{"formula": "V₂O₅H₂", "sg": "C2/m", "xc": "r2SCAN+rVV10", "incompressibility [GPa]": 81}
{"formula": "CoCu₂DyBa₂O₇", "sg": "Ima2", "xc": "r²SCAN", "formation energy per atom [eV per atom]": -2.2}
{"formula": "ThBa₂S₄", "sg": "Cc", "case": "non-spin-polarized", "xc": "r²SCAN", "mass per unit volume [g/cm3]": 5.50, "atomisation energy per atom [eV per atom]": 5.48}
{"formula": "AlNiNd", "sg": "P6̄2m", "case": "(101̄0) surface plane, non-spin-polarized", "xc": "r²SCAN", "surface energy [J/m2]": 1.4}
{"formula": "Ta₂MgN₃", "sg": "P6₃/mcm", "xc": "r²SCAN", "incompressibility [GPa]": 295}
{"formula": "ZnBaO₂", "sg": "P3₁21", "xc": "r²SCAN", "static dielectric constant ε_0": 14}
{"formula": "CdRh₂Ge", "sg": "P4/mmm", "case": "(101) surface plane", "xc": "r²SCAN", "surface energy [J/m2]": 1.4}
{"formula": "CsDy(C₂O₄)(SO₄)·H₂O", "sg": "P2₁/c", "xc": "r²SCAN", "remark": "4f moments left out", "net magnetization [μB per atom]": 0.0}